Simulation summary

Compound, Symmetry, Case, Theory, N(E) within ~0.2 eV of E_F [states/eV per atom]
ditantalum silicide (Ta2Si), "I4/mcm, tetragonal", under biaxial strain of +1.2% in the (110) plane, WC, 0.564